Computed values

| formula | space group | case | theory | result |
|---|---|---|---|---|
| WMo3 | No. 10 | +1.5% [100] uniaxial strain | DFT-PBEsol | average volume per atom 15 Å^3/atom |
| TiNbN2 | No. 141 | - | DFT-PBE | mean density of states in a window of roughly ±0.2 eV centred on E_F 0.477 states/eV per atom |